Compound	System	Method	Remark	Energy change on moving the solute from a substitutional site in bulk NiSi$_{2}$ to the segregation site [eV]
B substituting for Si at the Σ11 (113)[1-10] symmetric tilt grain boundary in fluorite NiSi2	substituting on the most open Si site, one solute atom per 0.72 nm²	r²SCAN	not checked against measurements; the solute relaxes over 1 Å off that site	-1.05
Cl substituting for Si at the coincidence interface of Si-terminated NiSi2(111) with Ti-terminated TiN(111)	substituting on the most compressed Si site, one solute atom per 0.88 nm², matched at 7:12 surface cells, rotated by 10.9°, TiN strained by -2.8% and -2.8%	r²SCAN	not checked against measurements; an idealized interface, with no sites tried inside the TiN; the solute relaxes over 1 Å off that site	-0.90
Cl substituting for Si at the metastable form of the coincidence interface of Si-terminated NiSi2(111) with O-terminated α-quartz SiO2(0001)	substituting for Si 1.3 Å from the interface plane, one solute atom per 0.88 nm², matched at 7:4 surface cells, rotated by 19.1°, SiO2 strained by 2.4% and 2.4%	r²SCAN	not checked against measurements; an idealized interface, with no sites tried inside the SiO2; the partner has distorted; the clean interface may be only metastable; the solute relaxes over 1 Å off that site	-2.00